Relaxed structures from a DFT study of Cr on Si's site at the Frank partial of interstitial type in Si (Fd-3m)

They can include metastable forms and reference structures, such as a clean host or a free molecule. Learned potentials proposed many of the starting structures, and made any amorphous part.

The defect in the dipole's cell (CrSi623, charge -2, net moment 2 μB), relaxed in r2SCAN:
624
Lattice="20.0514 -20.3168 -0.0005 20.2121 20.3168 -0.0013 0 0 15.3992" pbc="T T T"
Si 25.349 -12.4 0.018
Si 18.64 -9.757 0.017
Si 14.111 -9.144 0.003
Si 20.89 -9.011 0.036
Si 14.136 -6.755 0.041
Si 27.951 2.947 0.019
Si 25.568 6.794 0.028
Si 18.805 9.02 0.035
Si 21.055 9.77 0.012
Si 14.336 12.396 0.022
Si 25.366 -10.059 0.054
Si 27.652 -9.534 0.098
Si 27.649 -7.155 0.111
Si 20.925 -6.66 0.073
Si 29.916 -6.587 0.124
Si 23.205 -5.973 0.092
Si 16.371 -5.889 0.064
Si 23.274 -3.597 0.128
Si 16.393 -3.51 0.114
Si 25.555 -2.867 0.15
Si 11.807 -2.805 0.118
Si 18.672 -2.734 0.121
Si 21.055 2.748 0.115
Si 23.333 3.527 0.099
Si 16.461 3.603 0.133
Si 23.34 5.908 0.054
Si 16.502 5.979 0.094
Si 9.776 6.555 0.128
Si 18.782 6.668 0.071
Si 12.043 7.134 0.115
Si 12.04 9.514 0.098
Si 14.324 10.052 0.056
Si 29.932 -4.203 0.176
Si 25.75 -0.452 0.204
Si 18.732 -0.363 0.184
Si 21.011 0.374 0.179
Si 14.173 2.894 0.163
Si 9.756 4.16 0.174
Si 14.184 0.476 0.276
Si 11.922 -0.293 0.424
Cr 28.107 0.434 0.478
Si 8.295 -1.337 1.473
Si 6.007 -1.136 1.599
Si 33.625 1.155 1.636
Si 31.327 1.378 1.564
Si 35.803 -1.938 1.745
Si 33.685 -1.11 1.674
Si 5.945 1.125 1.656
Si 3.834 1.953 1.742
Si 37.788 1.98 1.742
Si 22.075 18.35 1.735
Si 19.725 -19.146 1.757
Si 17.542 -15.993 1.841
Si 6.395 -4.766 1.84
Si 8.513 -3.632 1.84
Si 31.16 3.689 1.829
Si 33.287 4.797 1.841
Si 22.131 16.008 1.836
Si 19.925 19.159 1.756
Si 24.109 -16.064 1.87
Si 19.739 -15.205 1.857
Si 26.437 -13.257 1.942
Si 13.065 -13.192 1.869
Si 19.74 -12.873 1.898
Si 15.249 -12.22 1.89
Si 21.977 -12.149 1.919
Si 15.263 -9.862 1.926
Si 10.802 -9.558 1.892
Si 17.494 -9.012 1.945
Si 10.864 -7.185 1.888
Si 33.324 -4.736 1.906
Si 35.617 -4.243 1.875
Si 6.355 4.735 1.898
Si 28.831 7.23 1.885
Si 22.204 9.03 1.94
Si 28.888 9.601 1.892
Si 24.432 9.892 1.919
Si 17.708 12.154 1.919
Si 24.441 12.249 1.885
Si 19.943 12.883 1.896
Si 26.626 13.225 1.865
Si 13.25 13.253 1.947
Si 19.936 15.216 1.856
Si 28.738 -10.45 2.027
Si 22.003 -9.814 1.958
Si 24.279 -9.191 1.982
Si 31.002 -7.514 2.038
Si 24.308 -6.829 2.014
Si 17.521 -6.649 1.985
Si 26.587 -6.213 2.039
Si 12.979 -6.016 1.97
Si 19.785 -5.877 2.001
Si 12.978 -3.584 2.033
Si 19.831 -3.512 2.04
Si 22.123 -2.785 2.049
Si 15.237 -2.728 2.045
Si 24.511 2.737 2.014
Si 19.898 3.527 2.035
Si 26.757 3.63 1.967
Si 19.927 5.892 1.998
Si 26.719 6.056 1.964
Si 13.111 6.202 2.043
Si 22.189 6.667 1.975
Si 15.392 6.824 2.016
Si 8.691 7.489 2.038
Si 15.414 9.187 1.983
Si 17.689 9.817 1.957
Si 10.957 10.428 2.027
Si 26.632 -3.811 2.065
Si 22.193 -0.407 2.09
Si 24.489 0.332 2.081
Si 17.586 0.424 2.115
Si 17.609 2.799 2.059
Si 10.793 3.153 2.134
Si 13.074 3.796 2.078
Si 28.928 -3.251 2.175
Si 15.318 -0.335 2.172
Si 28.929 -0.868 2.434
Si 10.878 0.717 2.426
Si 8.822 -0.067 3.336
Si 30.876 0.032 3.416
Si 5.027 -1.926 3.547
Si 32.568 -1.595 3.637
Si 7.145 1.595 3.576
Si 34.629 1.942 3.572
Si 20.742 -18.345 3.686
Si 2.871 -1.159 3.65
Si 36.816 -1.143 3.671
Si 2.83 1.154 3.667
Si 36.785 1.172 3.66
Si 18.906 18.357 3.683
Si 20.818 -16.002 3.778
Si 23.037 -15.267 3.798
Si 16.448 -15.225 3.771
Si 23.069 -12.953 3.84
Si 16.415 -12.901 3.811
Si 18.63 -12.098 3.827
Si 11.948 -10.221 3.818
Si 9.714 -6.532 3.803
Si 5.188 -4.215 3.756
Si 9.739 -4.145 3.789
Si 32.252 -3.883 3.835
Si 7.441 3.878 3.819
Si 29.95 4.179 3.784
Si 34.49 4.236 3.758
Si 29.976 6.567 3.802
Si 32.106 7.733 3.798
Si 27.742 10.257 3.817
Si 21.057 12.112 3.824
Si 27.796 12.618 3.796
Si 23.271 12.922 3.806
Si 16.615 12.958 3.841
Si 23.23 15.244 3.766
Si 16.641 15.273 3.8
Si 18.857 16.013 3.777
Si 25.35 -12.399 3.868
Si 25.368 -10.057 3.904
Si 18.641 -9.756 3.867
Si 27.654 -9.53 3.949
Si 14.106 -9.151 3.854
Si 20.891 -9.01 3.886
Si 14.135 -6.759 3.891
Si 20.924 -6.658 3.923
Si 23.204 -5.973 3.941
Si 16.37 -5.89 3.913
Si 27.898 2.814 3.916
Si 23.342 3.519 3.932
Si 23.34 5.904 3.901
Si 16.502 5.979 3.943
Si 18.782 6.668 3.919
Si 25.565 6.796 3.881
Si 18.805 9.02 3.884
Si 25.586 9.185 3.85
Si 12.041 9.514 3.95
Si 21.054 9.77 3.862
Si 14.324 10.051 3.906
Si 14.337 12.395 3.872
Si 27.657 -7.15 3.962
Si 29.933 -6.605 3.995
Si 23.258 -3.596 3.975
Si 16.394 -3.511 3.962
Si 25.546 -2.89 3.995
Si 11.807 -2.804 3.968
Si 18.673 -2.734 3.967
Si 18.74 -0.363 4.025
Si 21.025 0.373 4.007
Si 21.06 2.747 3.959
Si 14.173 2.894 4.011
Si 16.461 3.603 3.981
Si 9.756 4.16 4.024
Si 9.776 6.555 3.978
Si 12.042 7.134 3.965
Si 29.952 -4.228 4.052
Si 25.555 -0.465 4.077
Si 14.183 0.475 4.124
Si 27.831 0.269 4.209
Si 11.922 -0.293 4.273
Si 8.291 -1.337 5.324
Si 31.393 1.341 5.368
Si 6.003 -1.135 5.451
Si 5.941 1.126 5.507
Si 33.677 1.148 5.489
Si 19.727 -19.146 5.61
Si 35.856 -1.949 5.617
Si 33.754 -1.114 5.56
Si 3.828 1.952 5.595
Si 37.792 1.981 5.597
Si 22.071 18.353 5.584
Si 19.921 19.159 5.607
Si 24.108 -16.065 5.721
Si 17.544 -15.993 5.691
Si 19.741 -15.204 5.708
Si 13.062 -13.202 5.719
Si 19.742 -12.872 5.748
Si 15.247 -12.225 5.739
Si 10.8 -9.562 5.741
Si 10.865 -7.188 5.736
Si 6.394 -4.764 5.691
Si 35.628 -4.25 5.728
Si 8.512 -3.631 5.691
Si 31.173 3.647 5.684
Si 6.355 4.735 5.747
Si 33.288 4.786 5.693
Si 28.827 7.217 5.734
Si 28.889 9.592 5.739
Si 24.439 12.251 5.736
Si 19.943 12.884 5.745
Si 26.624 13.227 5.716
Si 19.936 15.216 5.705
Si 22.13 16.011 5.684
Si 26.437 -13.257 5.792
Si 21.979 -12.147 5.768
Si 15.261 -9.866 5.775
Si 22.005 -9.811 5.808
Si 24.282 -9.186 5.831
Si 17.492 -9.014 5.795
Si 17.518 -6.651 5.834
Si 12.978 -6.017 5.819
Si 33.335 -4.741 5.757
Si 26.736 3.59 5.847
Si 19.925 5.891 5.846
Si 26.72 6.032 5.802
Si 22.188 6.664 5.823
Si 22.203 9.028 5.789
Si 15.414 9.186 5.833
Si 17.689 9.817 5.806
Si 24.429 9.893 5.77
Si 17.708 12.154 5.768
Si 13.256 13.25 5.801
Si 28.74 -10.45 5.877
Si 31.009 -7.524 5.901
Si 24.309 -6.823 5.863
Si 26.591 -6.207 5.888
Si 19.782 -5.881 5.851
Si 26.629 -3.798 5.918
Si 12.979 -3.585 5.882
Si 19.822 -3.516 5.889
Si 22.111 -2.79 5.902
Si 15.237 -2.729 5.894
Si 22.147 -0.413 5.95
Si 24.479 2.739 5.875
Si 17.609 2.799 5.906
Si 19.899 3.526 5.88
Si 13.075 3.795 5.927
Si 13.112 6.2 5.892
Si 15.393 6.823 5.865
Si 8.691 7.489 5.888
Si 10.96 10.421 5.885
Si 28.908 -3.161 5.979
Si 15.32 -0.336 6.018
Si 24.418 0.342 5.983
Si 17.588 0.423 5.957
Si 10.794 3.152 5.983
Si 28.816 -0.714 6.261
Si 10.879 0.717 6.275
Si 8.824 -0.066 7.184
Si 30.848 0.069 7.225
Si 5.021 -1.923 7.398
Si 7.146 1.595 7.425
Si 34.64 1.943 7.435
Si 20.735 -18.345 7.545
Si 32.529 -1.588 7.463
Si 2.862 -1.159 7.505
Si 36.84 -1.141 7.542
Si 2.824 1.154 7.522
Si 36.794 1.173 7.519
Si 18.924 18.355 7.548
Si 20.817 -16.002 7.629
Si 23.037 -15.266 7.648
Si 16.45 -15.225 7.622
Si 5.186 -4.212 7.605
Si 9.741 -4.146 7.637
Si 29.953 4.166 7.632
Si 34.492 4.236 7.611
Si 29.977 6.557 7.648
Si 32.104 7.729 7.646
Si 27.798 12.614 7.643
Si 23.227 15.249 7.615
Si 18.861 16.012 7.629
Si 23.07 -12.953 7.69
Si 16.415 -12.901 7.66
Si 25.351 -12.397 7.718
Si 18.63 -12.098 7.677
Si 11.947 -10.224 7.666
Si 18.64 -9.756 7.716
Si 14.104 -9.153 7.702
Si 20.891 -9.011 7.735
Si 14.134 -6.761 7.74
Si 9.714 -6.533 7.65
Si 32.248 -3.878 7.676
Si 7.441 3.878 7.669
Si 25.566 6.779 7.724
Si 18.804 9.02 7.734
Si 25.588 9.174 7.693
Si 21.052 9.77 7.71
Si 27.742 10.251 7.662
Si 21.055 12.112 7.674
Si 14.341 12.393 7.725
Si 23.266 12.929 7.652
Si 16.619 12.955 7.694
Si 16.647 15.269 7.655
Si 25.369 -10.054 7.754
Si 27.656 -9.527 7.797
Si 27.654 -7.145 7.811
Si 20.922 -6.66 7.773
Si 29.92 -6.567 7.828
Si 23.202 -5.974 7.791
Si 16.368 -5.892 7.763
Si 23.248 -3.598 7.828
Si 16.39 -3.513 7.812
Si 11.808 -2.804 7.817
Si 18.668 -2.737 7.819
Si 21.045 2.747 7.812
Si 27.889 2.82 7.799
Si 23.322 3.524 7.795
Si 16.462 3.603 7.83
Si 23.334 5.905 7.752
Si 16.502 5.978 7.793
Si 9.776 6.554 7.828
Si 18.781 6.667 7.769
Si 12.044 7.128 7.816
Si 12.044 9.505 7.801
Si 14.326 10.049 7.758
Si 29.935 -4.167 7.874
Si 25.534 -2.891 7.852
Si 18.721 -0.365 7.877
Si 20.995 0.374 7.867
Si 14.175 2.894 7.861
Si 9.756 4.159 7.873
Si 25.52 -0.468 7.953
Si 14.187 0.476 7.973
Si 11.925 -0.293 8.122
Si 27.777 0.298 8.111
Si 8.294 -1.336 9.17
Si 31.362 1.347 9.216
Si 6.006 -1.135 9.298
Si 33.649 1.149 9.334
Si 33.712 -1.113 9.402
Si 5.944 1.126 9.356
Si 3.832 1.953 9.444
Si 22.07 18.352 9.446
Si 19.718 -19.146 9.47
Si 17.544 -15.994 9.543
Si 6.394 -4.763 9.537
Si 8.513 -3.63 9.538
Si 35.823 -1.944 9.462
Si 37.779 1.979 9.463
Si 31.171 3.653 9.54
Si 33.288 4.788 9.544
Si 22.13 16.01 9.538
Si 19.919 19.159 9.475
Si 24.109 -16.064 9.57
Si 19.741 -15.205 9.558
Si 26.437 -13.257 9.642
Si 13.062 -13.2 9.568
Si 19.741 -12.873 9.598
Si 15.246 -12.225 9.588
Si 21.978 -12.148 9.618
Si 15.261 -9.866 9.624
Si 10.8 -9.562 9.588
Si 17.491 -9.015 9.644
Si 10.865 -7.188 9.584
Si 33.33 -4.737 9.603
Si 35.624 -4.247 9.575
Si 6.355 4.735 9.597
Si 28.829 7.214 9.581
Si 22.202 9.031 9.637
Si 28.89 9.59 9.584
Si 24.425 9.9 9.606
Si 17.709 12.153 9.623
Si 24.438 12.255 9.576
Si 19.943 12.883 9.598
Si 26.624 13.229 9.559
Si 13.253 13.253 9.647
Si 19.937 15.216 9.559
Si 28.739 -10.45 9.725
Si 22.003 -9.812 9.658
Si 24.28 -9.188 9.68
Si 31.004 -7.514 9.731
Si 24.305 -6.824 9.714
Si 17.516 -6.652 9.684
Si 26.587 -6.21 9.739
Si 12.978 -6.017 9.668
Si 19.779 -5.882 9.701
Si 12.979 -3.584 9.732
Si 19.818 -3.518 9.741
Si 15.237 -2.729 9.745
Si 24.467 2.742 9.732
Si 19.895 3.527 9.737
Si 26.722 3.604 9.715
Si 19.923 5.892 9.696
Si 26.715 6.043 9.657
Si 13.113 6.198 9.744
Si 22.184 6.666 9.674
Si 15.393 6.822 9.716
Si 8.691 7.489 9.737
Si 15.415 9.186 9.684
Si 17.69 9.816 9.658
Si 10.957 10.427 9.723
Si 26.621 -3.802 9.772
Si 28.899 -3.159 9.832
Si 22.105 -2.792 9.757
Si 22.121 -0.414 9.804
Si 24.379 0.345 9.844
Si 17.585 0.423 9.815
Si 17.607 2.799 9.758
Si 10.794 3.152 9.833
Si 13.076 3.794 9.778
Si 15.318 -0.336 9.871
Si 28.797 -0.714 10.122
Si 10.881 0.716 10.124
Si 8.825 -0.068 11.033
Si 30.818 0.083 11.087
Si 5.031 -1.927 11.247
Si 32.497 -1.582 11.317
Si 7.149 1.595 11.275
Si 34.586 1.933 11.302
Si 20.743 -18.345 11.393
Si 2.876 -1.159 11.355
Si 36.793 -1.143 11.401
Si 2.831 1.154 11.37
Si 36.752 1.171 11.376
Si 18.889 18.358 11.403
Si 20.818 -16.002 11.479
Si 23.037 -15.267 11.498
Si 16.447 -15.228 11.471
Si 23.069 -12.953 11.54
Si 16.413 -12.903 11.509
Si 18.628 -12.1 11.526
Si 11.948 -10.22 11.513
Si 9.714 -6.53 11.497
Si 5.189 -4.216 11.455
Si 9.739 -4.144 11.486
Si 32.245 -3.879 11.523
Si 7.442 3.879 11.518
Si 29.95 4.17 11.485
Si 34.489 4.232 11.462
Si 29.979 6.562 11.497
Si 32.106 7.733 11.493
Si 25.579 9.2 11.531
Si 27.741 10.26 11.504
Si 21.058 12.111 11.524
Si 27.796 12.62 11.488
Si 23.272 12.921 11.503
Si 16.614 12.959 11.545
Si 23.231 15.243 11.466
Si 16.639 15.274 11.506
Si 18.855 16.013 11.48
Si 25.35 -12.399 11.567
Si 25.367 -10.057 11.603
Si 18.639 -9.758 11.566
Si 27.653 -9.533 11.645
Si 14.105 -9.151 11.551
Si 20.889 -9.013 11.585
Si 14.134 -6.759 11.589
Si 20.92 -6.662 11.623
Si 23.198 -5.977 11.642
Si 16.369 -5.891 11.613
Si 23.333 5.911 11.602
Si 16.503 5.978 11.644
Si 18.782 6.667 11.621
Si 25.551 6.819 11.56
Si 18.806 9.019 11.585
Si 12.041 9.514 11.647
Si 21.054 9.77 11.561
Si 14.324 10.052 11.607
Si 14.336 12.397 11.575
Si 27.651 -7.154 11.658
Si 29.92 -6.591 11.665
Si 29.94 -4.206 11.701
Si 23.246 -3.601 11.681
Si 16.392 -3.511 11.663
Si 25.531 -2.897 11.707
Si 11.808 -2.804 11.666
Si 18.67 -2.735 11.672
Si 18.726 -0.363 11.734
Si 21.003 0.376 11.734
Si 21.049 2.749 11.666
Si 27.874 2.837 11.663
Si 14.174 2.893 11.712
Si 23.326 3.527 11.658
Si 16.461 3.603 11.682
Si 9.757 4.159 11.723
Si 9.776 6.555 11.677
Si 12.043 7.134 11.664
Si 25.481 -0.472 11.8
Si 14.185 0.475 11.825
Si 11.924 -0.293 11.973
Si 27.723 0.297 11.951
Si 8.297 -1.337 13.022
Si 6.01 -1.136 13.149
Si 31.271 1.328 13.126
Si 5.947 1.125 13.206
Si 33.575 1.15 13.206
Si 19.721 -19.147 13.311
Si 35.766 -1.933 13.327
Si 33.637 -1.111 13.284
Si 3.836 1.953 13.293
Si 37.782 1.979 13.3
Si 22.075 18.35 13.286
Si 19.926 19.158 13.31
Si 24.11 -16.064 13.42
Si 17.542 -15.994 13.392
Si 19.739 -15.205 13.408
Si 13.063 -13.197 13.416
Si 19.74 -12.873 13.448
Si 15.247 -12.223 13.437
Si 10.802 -9.556 13.436
Si 10.863 -7.183 13.432
Si 6.396 -4.766 13.389
Si 35.614 -4.243 13.426
Si 8.514 -3.632 13.389
Si 31.162 3.66 13.398
Si 6.356 4.735 13.447
Si 33.283 4.79 13.388
Si 28.831 7.238 13.425
Si 28.888 9.606 13.428
Si 24.441 12.249 13.433
Si 19.943 12.883 13.446
Si 26.627 13.224 13.412
Si 19.936 15.215 13.407
Si 22.131 16.008 13.386
Si 26.437 -13.257 13.491
Si 21.976 -12.149 13.468
Si 15.262 -9.864 13.473
Si 22.002 -9.814 13.507
Si 24.279 -9.191 13.53
Si 17.493 -9.013 13.494
Si 17.519 -6.65 13.534
Si 12.979 -6.016 13.517
Si 33.322 -4.732 13.457
Si 19.925 5.892 13.548
Si 26.703 6.093 13.476
Si 22.187 6.668 13.527
Si 22.204 9.031 13.489
Si 15.414 9.187 13.533
Si 17.689 9.817 13.507
Si 24.432 9.892 13.466
Si 17.708 12.154 13.47
Si 13.247 13.257 13.499
Si 28.738 -10.45 13.575
Si 30.999 -7.513 13.584
Si 24.304 -6.83 13.564
Si 26.585 -6.22 13.585
Si 19.783 -5.879 13.552
Si 26.624 -3.817 13.625
Si 12.978 -3.584 13.581
Si 19.827 -3.514 13.592
Si 22.117 -2.785 13.613
Si 15.237 -2.728 13.595
Si 24.494 2.746 13.584
Si 17.608 2.799 13.609
Si 19.896 3.527 13.589
Si 26.722 3.692 13.555
Si 13.075 3.796 13.628
Si 13.112 6.202 13.592
Si 15.393 6.823 13.566
Si 8.691 7.489 13.587
Si 10.956 10.429 13.575
Si 28.923 -3.214 13.65
Si 22.161 -0.405 13.664
Si 15.318 -0.335 13.723
Si 24.437 0.34 13.743
Si 17.585 0.424 13.667
Si 10.794 3.153 13.683
Si 28.602 -0.84 13.949
Si 10.88 0.717 13.975
Si 8.826 -0.068 14.884
Si 30.637 0.106 15.026
Si 5.029 -1.927 15.096
Si 7.149 1.594 15.125
Si 34.604 1.942 15.127
Si 20.743 -18.345 15.236
Si 32.386 -1.56 15.194
Si 2.872 -1.16 15.2
Si 36.818 -1.141 15.227
Si 2.831 1.153 15.216
Si 36.765 1.173 15.212
Si 18.907 18.356 15.236
Si 20.818 -16.002 15.328
Si 23.037 -15.267 15.348
Si 16.445 -15.225 15.321
Si 5.189 -4.216 15.305
Si 9.739 -4.146 15.337
Si 34.486 4.237 15.307
Si 29.954 4.269 15.323
Si 30 6.622 15.345
Si 32.122 7.76 15.344
Si 27.797 12.616 15.343
Si 23.23 15.243 15.316
Si 18.855 16.012 15.327
Si 23.068 -12.954 15.39
Si 16.413 -12.902 15.359
Si 18.628 -12.098 15.376
Si 11.954 -10.203 15.365
Si 9.715 -6.533 15.35
Si 32.235 -3.873 15.381
Si 7.441 3.879 15.368
Si 25.587 9.184 15.396
Si 27.745 10.254 15.361
Si 21.058 12.112 15.374
Si 23.271 12.921 15.355
Si 16.615 12.959 15.392
Si 16.638 15.275 15.352
